Simulation summary

## 5-layer stack of MoS2 in AbA CaC BcB AbA BaB stacking, stacking sequence read from the bottom up, capital letters denote anions
r2SCAN+rVV10 results
remark: not checked against measurements
valence band maximum relative to the vacuum above (at Γ): -5.437 eV
share of the valence band maximum on layer 1 from the bottom: 16 %
share of the valence band maximum on layer 2 from the bottom: 44 %
share of the valence band maximum on layer 3 from the bottom: 30 %
share of the valence band maximum on layer 4 from the bottom: 9 %
share of the valence band maximum on layer 5 from the bottom: 1 %

## 3R-stacked bilayer WS₂ (AbA BcB), layers pressed together at 0.5 GPa, registry given from bottom to top, anions as capital letters
r2SCAN+rVV10 results
remark: not checked against measurements
valence band maximum relative to the vacuum above (at Γ): -5.518 eV
share of the valence band maximum on layer 1 from the bottom: 46 %
share of the valence band maximum on layer 2 from the bottom: 54 %
conduction band minimum relative to the vacuum above (at K): -4.055 eV
share of the conduction band minimum on layer 1 from the bottom: 100 %
share of the conduction band minimum on layer 2 from the bottom: 0.00 %